Computed values

According to DFT (r2SCAN), Li2CoSiO4 (Pmn21) (start: r²SCAN) has a band gap of the r2SCAN run from which G0W0 starts of 2.18 eV.
At the DFT (r2SCAN) level, inverse spinel nickel aluminum oxide (Imma, #74) (start: r²SCAN) shows a band gap of the r2SCAN run from which G0W0 starts of 1.52 eV.